Calculated properties

We ran DFT-r2SCAN on neutral S_Ni (site 2 of 2) in Cs2Ni3S4 (Fmmm) (supercell size: 36 atoms, reference: pure elements) and found that its formation energy is 2.32 eV.

We ran MACE-MPA-0 (machine-learned potential) on a neutral Ga vacancy in In4Ga2P3Sb3 (C2) (24-atom cell, from the pure elements) and found that its formation energy is 1.98 eV.

When neutral V_Al (site 2 of 3) in ordered In0.4Al0.6P (Cm) (supercell size: 30 atoms, reference: pure elements) is calculated with DFT-r2SCAN, the formation energy is 5.31 eV.

We ran DFT-PBEsol on neutral V_Ca in Ca2Au4AgGa3 (P-4m2) (supercell size: 30 atoms, reference: pure elements) and found that its formation energy is 3.22 eV.

We ran DFT-PBEsol on neutral Zn_Cd in ordered Cd0.25Zn0.75Te (P1) (supercell size: 32 atoms, reference: pure elements) and found that its formation energy is -0.08 eV.

We ran r²SCAN-L on neutral V_Y in YGaGe (P3m1) (supercell size: 24 atoms, reference: pure elements) (remark: doubtful: it includes the strain energy of another functional's geometry) and found that its formation energy is 2.74 eV.

When neutral V_Rh (site 2 of 3) in Ca2Rh4InSb3 (P-4m2) (supercell size: 30 atoms, reference: pure elements) is calculated with BEEF-vdW (remark: doubtful: it includes the strain energy of another functional's geometry), the formation energy is 0.91 eV.

We ran SCAN+rVV10 on neutral Pt_Mn in BaMnPtO6 (P312) (supercell size: 54 atoms, reference: pure elements) (remark: doubtful: it includes the strain energy of another functional's geometry) and found that its formation energy is 4.07 eV.

When neutral Ce_Ni in CeNi2Si2 (I4/mmm) (supercell size: 25 atoms, reference: pure elements) is calculated with PET-OMat-S (machine-learned potential), the formation energy is 3.00 eV.

When neutral P_Ga (site 4 of 7) in Ga7P3Sb4 (Cm) (supercell size: 42 atoms, reference: pure elements) is calculated with r²SCAN+D3(BJ)-ATM (remark: doubtful: it includes the strain energy of another functional's geometry), the formation energy is 2.13 eV.

We ran r²SCAN+D3(BJ) on neutral Se_Te (site 4 of 5) in InSb3SeTe5 (R3m) (supercell size: 40 atoms, reference: pure elements) and found that its formation energy is -0.17 eV.

We ran r²SCAN+D3(BJ) on a neutral Zr vacancy in ZrSHCl (R3m) (28-atom cell, from the pure elements) and found that its formation energy is 6.58 eV.

We ran DFT-PBEsol on a neutral Al-on-Cr antisite in CrGa2AlO6 (R3) (40-atom cell, from the pure elements) and found that its formation energy is -2.92 eV.

We ran MACE-MPA-0 (machine-learned potential) on neutral V_Pt (site 1 of 2) in TiSnPt2S8 (P3m1) (supercell size: 36 atoms, reference: pure elements) (remark: doubtful: it includes the strain energy of another functional's geometry) and found that its formation energy is 3.61 eV.

When a neutral Li vacancy in LiFePb2O6 (R3) (40-atom cell, from the pure elements) is calculated with DFT-HSE06 (remark: doubtful: it includes the strain energy of another functional's geometry), the formation energy is 3.58 eV.

We ran r²SCAN+D3(BJ)-ATM on a neutral Y vacancy in MgY2Sn9 (P4/mmm) (24-atom cell, from the pure elements) and found that its formation energy is 2.27 eV.

When a neutral Nb-on-Te antisite (site 4 of 8) in NbW2MoTe8 (P3m1) (36-atom cell, from the pure elements) is calculated with DFT (LDA) (remark: doubtful: it includes the strain energy of another functional's geometry), the formation energy is 3.05 eV.

We ran DFT-HSE06 on neutral Ru_i in La8RuIrPt2 (P2/m) (supercell size: 24 atoms, reference: pure elements) (remark: doubtful: it includes the strain energy of another functional's geometry) and found that its formation energy is -0.38 eV.

We ran DFT-r2SCAN on neutral O_i in Mg14SiSb (P-6m2) (supercell size: 32 atoms, reference: pure elements) and found that its formation energy is -4.83 eV.

When neutral V_Se in ordered Hg0.75Zn0.25Se (I-42m) (supercell size: 32 atoms, reference: pure elements) is calculated with DFT-HSE06 (remark: doubtful: it includes the strain energy of another functional's geometry), the formation energy is 1.84 eV.

We ran DFT-PBEsol on neutral V_Fe in FeCo3Al2 (P4/mmm) (supercell size: 24 atoms, reference: pure elements) and found that its formation energy is 2.40 eV.

We ran BEEF-vdW on a neutral Ti-on-Si antisite (next to 2 Ir and 7 Ti) in Ti3Ir2Si3 (Cmcm) (48-atom cell, from the pure elements) (remark: doubtful: it includes the strain energy of another functional's geometry) and found that its formation energy is 2.01 eV.

We ran SCAN on a neutral O interstitial in RuRh7 (Fm-3m) (32-atom cell, Rh-rich) (remark: doubtful: it includes the strain energy of another functional's geometry) and found that its formation energy is 0.57 eV.

When neutral Si_W in WMoSiGe3 (Amm2) (supercell size: 36 atoms, reference: pure elements) is calculated with PET-OMAD-S (machine-learned potential), the formation energy is 3.11 eV.